Computed values

formula, symmetry, case, functional, remark, result
quartz (silica), P3_221, As dopant on a Si site (As_Si), HSE06, the host's gap may be too narrow; this method missed its lab check, ε(+/−) − Ev 4.37 eV; Ec − ε(+/−) 3.46 eV
cleavage of CH3CH* into CH3* and CH* on δ-Ni2Si(100) terminated by Ni (axis convention b < a < c), -, -, RPBE//rev-vdW-DF2, -, "intrinsic activation energy of the surface step, from the adsorbed reactant 1.32 eV"